Calculated properties

According to WC, LiC6(10-10) surface (P6/mmm) (thickness t = 3.7 Å) has an electron work function of 6.19 eV.